Simulation summary

r2SCAN gives orthorhombic Cs2AgF3 (space group Immm) a conduction-band effective mass of 0.53 m₀.
MS0 gives orthorhombic MgZn3STe3 (space group Pmm2) a conduction-band effective mass of 0.15 m₀.
r2SCAN gives monoclinic Mg4Zn2S4TeSe (space group Cm) a conduction-band effective mass of 0.23 m₀.
HSE12 predicts that LiCuSc2S4 (space group I-42m) has a conduction-band effective mass of 1.19 m₀.